| Formula | Functional | Remark | Result |
|---|---|---|---|
| *C$_{2}$H$_{2}$ + *O → *CHC + *OH on Ru(10-11) | harmonic transition-state theory on r2SCAN+rVV10//rev-vdW-DF2 | the same calculation in rev-vdW-DF2 missed its lab check on barriers | log10 k$_{fwd}$ (s⁻¹ per site, unit coverages) at 200 °C -0.3; log10 k$_{fwd}$ (s⁻¹ per site, unit coverages) at 300 °C 2.1; log10 k$_{fwd}$ (s⁻¹ per site, unit coverages) at 400 °C 3.7; log10 of the site-normalized backward rate constant in s⁻¹ at unit coverages, 300 °C 3.8 |
| BC(a) → B(a) + C(a) bond-breaking step on the Mo(110) slab | harmonic transition-state theory on RPBE//rev-vdW-DF2 | - | decadic logarithm of the forward rate coefficient in s⁻¹ at 200 °C 0.6; decadic logarithm of the forward rate coefficient in s⁻¹ at 300 °C 2.9; decadic logarithm of the forward rate coefficient in s⁻¹ at 400 °C 4.4; log10 of the site-normalized backward rate constant in s⁻¹ at unit coverages, 300 °C 6.9 |